We ran r2SCAN meta-GGA on a (1 1 -2) slab of Ba2La2FeCrTi2O12 (Pm) and found that its surface formation energy is 1.17 J/m2.